Simulation summary

C11b Zr2Pd | PBEsol | formation energy -0.50 eV per atom
β-BaCu2S2 | r2SCAN | formation energy -1.11 eV per atom
BaAg7Cl12 [Im-3] | r2SCAN+rVV10 | formation energy -0.99 eV per atom
VNi2Ir [P4/mmm] | PBEsol | formation energy -0.33 eV per atom
GeSCl2 [Pnna] | r2SCAN | formation energy -0.82 eV per atom
Cu2GaAlO4 [P-3m1] | r2SCAN | formation energy -1.89 eV per atom
Zn16VW7O32 [C2] | r2SCANh | formation energy -1.75 eV per atom
CaNi2Fe(PO4)3 [Imma] | r2SCAN+U | formation energy -2.36 eV per atom
Zr4BN2 [C2/m] | r2SCAN | formation energy -1.34 eV per atom
kesterite Cu2ZnSiTe4 | HSE06 | formation energy -0.32 eV per atom
RhAs3 [Im-3] | r2SCAN | formation energy -0.50 eV per atom
Mn2Ni [Pnma] | r2SCAN+rVV10 | formation energy -0.16 eV per atom